{"formula": "Al-Nb co-doped m-HfO2 (P21/c), 3.12 cat% Al and 3.12 cat% Nb", "case": "σ = 0, single SQS configuration, Hf30AlNbO64", "xc": "HSE06", "remark": "not checked against measurements", "shortest lattice parameter of the pseudocubic cell [Å]": 5.111, "intermediate-length cell edge in the pseudocubic setting [Å]": 5.147, "longest pseudocubic lattice constant [Å]": 5.300}
{"formula": "Gd-Nb co-doped m-ZrO2 (P21/c), 6.25 cat% Gd and 6.25 cat% Nb", "case": "σ = 0, single SQS configuration, Zr28Gd2Nb2O64", "xc": "LDA", "remark": "not checked against measurements", "shortest lattice parameter of the pseudocubic cell [Å]": 5.093, "intermediate-length cell edge in the pseudocubic setting [Å]": 5.196, "longest pseudocubic lattice constant [Å]": 5.242}
{"formula": "polar orthorhombic (Pca21) HfO2 with Ba on 3.12% of the cation sites and compensating vacancies on 1.56% of the O sites", "case": "clamped to the polar phase's (111) plane at +1% biaxial strain, in its own lowest orientation, one quasi-random Hf31BaO63 cell", "xc": "PBEsol", "remark": "not checked against measurements", "shortest lattice parameter of the pseudocubic cell [Å]": 5.042, "intermediate-length cell edge in the pseudocubic setting [Å]": 5.082, "longest pseudocubic lattice constant [Å]": 5.272}
{"formula": "P21/c HfO2 with 6.25% of the cations replaced by Nd, charge-balanced by O vacancies at 1.56% site concentration", "case": "epitaxially strained to the (111) plane of the polar phase at +2% biaxial strain, in its own lowest-energy orientation, single Hf30Nd2O63 SQS", "xc": "r²SCAN", "remark": "not checked against measurements", "shortest lattice parameter of the pseudocubic cell [Å]": 4.984, "intermediate-length cell edge in the pseudocubic setting [Å]": 5.147, "longest pseudocubic lattice constant [Å]": 5.329}